Q: What does AM05 give for Ti4PdPtNi2Si4 [Pm] (remark: doubtful: it includes the strain energy of another functional's geometry)?
A: The E_f is -0.80 eV atom⁻¹.

Task: estimate the RPA@r2SCAN result for Nb3CrAl2C2 [#156] (remark: doubtful: it includes the strain energy of another functional's geometry).
Answer: E_f -0.47 eV atom⁻¹

Q: What does r²SCAN give for Ru2CoNi4 [#44] (remark: doubtful)?
A: The E_f is 0.14 eV atom⁻¹.

Task: estimate the PBEsol result for HfAuCuIn [#216].
Answer: E_f -0.31 eV atom⁻¹

Task: estimate the MACE-MPA-0 (machine-learned potential) result for Au4Zn [#139].
Answer: E_f -0.09 eV atom⁻¹

Q: What does PBEsol give for Mo2GaC [#160]?
A: The E_f is -0.19 eV atom⁻¹.

Task: estimate the r²SCAN result for Sr2BiTaO6 [#225].
Answer: E_f -2.68 eV atom⁻¹

Task: estimate the PBEsol result for Mg2AgAu3Cu10 [#8].
Answer: E_f 0.00 eV atom⁻¹